Task: estimate the r2SCAN result for La3Mn2Fe3O12 [R3].
Answer: atomic volume 12 A^3/atom

Q: What does PBE give for Ag2RuCe [P4/nmm, no. 129]?
A: The magnetization M is 0.0 μ_B/atom.

Task: estimate the PBE result for LiPN2 [I-42d, no. 122].
Answer: enthalpy of formation -0.8 eV atom⁻¹

Q: What does PBE give for VTlO3 [Pbcm, no. 57]?
A: The atomic volume is 18 A^3/atom.

Q: What does PBE give for PbAg2O2 [C2/c, no. 15]?
A: The calculated density is 8.07 g/cm3, the energy above the convex hull of competing phases is -7 meV per atom and the cohesive energy of the solid is 3.38 eV atom⁻¹.

Q: What does r2SCAN+rVV10 give for LaPS [Pnma, no. 62]?
A: The calculated density is 4.85 g/cm3, the energy above the convex hull of competing phases is -70 meV per atom and the cohesive energy of the solid is 5.54 eV atom⁻¹.

Q: What does r2SCAN give for CuEuSi [P63/mmc, no. 194]?
A: The enthalpy of formation is -0.5 eV atom⁻¹.

Task: estimate the PBE+D3 result for GaSbTe3 [R3m, no. 160].
Answer: enthalpy of formation -0.1 eV atom⁻¹

Task: estimate the r2SCAN result for Bi2Cs [P-3m1, no. 164] (spin-restricted).
Answer: atomic volume 47 A^3/atom

Task: estimate the r2SCAN result for NbCrO4 [I41md, no. 109].
Answer: magnetization M 0.0 μ_B/atom

Q: What does r2SCAN give for Nb4AgLi5O8 [R-3m, no. 166]?
A: The atomic volume is 10 A^3/atom.

Q: What does HSE06 give for AlYBa2Se5 [P21/m, no. 11]?
A: The theoretical band-gap energy is 2.1 eV.

Q: What does r2SCAN+D3 give for Mg(ClO4)2·2H2O [C2/m]?
A: The magnetization M is 0.0 μ_B/atom.

Task: estimate the G0W0@r2SCAN (with r2SCAN's spin-orbit coupling added) result for KIOF4 [P21/m, no. 11].
Answer: theoretical spin-orbit-corrected G0W0 minimum direct gap 8.85 eV and theoretical difference between the direct and fundamental band gaps (G0W0+SOC) 0.00 eV

Q: What does r2SCAN+U give for Fe2K3F7 [I4/mmm, no. 139]?
A: The largest local moment is 3.42 μ_B, the μ_0M_s is 0.00 T and the energy gain of the FM state over the most stable alternative spin configuration is -35 meV per magnetic atom.

Q: What does r2SCAN+rVV10 give for Cs2WBr6 [Fm-3m]?
A: The enthalpy of formation is -1.3 eV atom⁻¹.
When it is measured, the formation enthalpy is -1132 kJ/mol (single crystal, 298 K).

Task: estimate the r2SCAN result for Be4Ti9B8Te3 [P-62m, no. 189].
Answer: enthalpy of formation -0.7 eV atom⁻¹

Q: What does r2SCAN give for HfTiN2 [I41/amd]?
A: The enthalpy of formation is -1.9 eV atom⁻¹.

Q: What does r2SCAN+rVV10 give for NaBiO2 [Pm]?
A: The magnetization M is 0.0 μ_B/atom.

Q: What does PBE give for Sr3Li3SbP2 [P-62m, no. 189]?
A: The enthalpy of formation is -1.0 eV atom⁻¹.

Q: What does r2SCAN give for Ir3Rh3Sc2B [Fmm2, no. 42] (spin-restricted)?
A: The atomic volume is 14 A^3/atom.

Task: estimate the r2SCAN result for InAlS2 [I4/mcm].
Answer: atomic volume 23 A^3/atom

Q: What does r2SCAN give for Zn5Au4Ir [P2/m, no. 10]?
A: The bulk elastic modulus is 138 GPa.

Task: estimate the r2SCAN+rVV10 result for BeHF [C2].
Answer: enthalpy of formation -1.8 eV atom⁻¹

Q: What does r2SCAN give for Sn4RbCs3 [P21/m, no. 11]?
A: The enthalpy of formation is -0.4 eV atom⁻¹.

Q: What does r2SCAN give for IrSr2O4 [I4/mmm, no. 139]?
A: The calculated density is 7.40 g/cm3, the energy above the convex hull of competing phases is 19 meV per atom, the cohesive energy of the solid is 5.33 eV atom⁻¹ and the Fermi-level density of states is 0.30 per eV per atom.

Task: estimate the r2SCAN+U result for FeMn2Cl6 [P42/mnm, no. 136].
Answer: calculated density 3.11 g/cm3 and energy above the convex hull of competing phases 20 meV per atom

Q: What does PBE give for SnLi8B [R-3m, no. 166]?
A: The atomic volume is 17 A^3/atom.

Task: estimate the PBE result for AuTe2I [Pmma].
Answer: enthalpy of formation -0.1 eV atom⁻¹

Task: estimate the PBE result for CsCl [F-43m, no. 216].
Answer: magnetization M 0.0 μ_B/atom

Q: What does r2SCANh give for TaCd2LuO6 [C2/m, no. 12]?
A: The theoretical band-gap energy is 3.6 eV.

Q: What does r2SCAN give for Zn2CaSi2 [I4/mmm, no. 139]?
A: The calculated density is 4.22 g/cm3, the energy above the convex hull of competing phases is 9 meV per atom, the cohesive energy of the solid is 3.21 eV atom⁻¹ and the Fermi-level density of states is 0.15 per eV per atom.